Calculated properties

According to r2SCAN+rVV10, MnNi14As (P4/mmm) has a density of states N(E) averaged over approximately EF ± 0.4 eV of 1.000 states/eV per atom, a spin polarization P close to the Fermi level of -64.42 % and a maximum local spin moment of 3.630 μ_B. According to r2SCAN+SOC, a neutral missing Cu atom (V_Cu) (next to 3 Al and 9 Cu) in PtCu3Al (R3m) (35 atoms/cell) has a density of states N(E) averaged over approximately EF ± 0.4 eV of 0.392 states/eV per atom. According to r2SCAN meta-GGA, a Mn dopant on a Mo site (Mn_Mo) (site 1 of 2) in Mo2GaC (R3m) (25% Mn-doped) has a density of states N(E) averaged over approximately EF ± 0.4 eV of 0.451 states/eV per atom, a spin polarization P close to the Fermi level of -14.57 %, a total spin magnetic moment of the cell of 2.067 μ_B and a maximum local spin moment of 2.386 μ_B. At the DFT (PBEsol) level, CaAl3Ge (P1) shows a density of states N(E) averaged over approximately EF ± 0.4 eV of 0.430 states/eV per atom.